DFT results

r2SCAN run on HoRhGe₂ (Immm) finished: Rh-site Vzz = -6.67 ×10²¹ V/m², asymmetry parameter of the electric field gradient at Rh = 0.80